First-principles data

Al2PAs(11-20) surface (R3m, No. 160), 6.0 Å thick
functional: HSE06@PBE
calculated smallest direct gap: 1.014 eV

cubic AlP(110) surface, 11.6 Å thick
functional: DFT-r2SCAN
calculated smallest direct gap: 1.993 eV
measured: bulk AlP (zincblende, F-43m): smallest direct gap 3.63 eV (at zone centre, extrapolated to 0 K)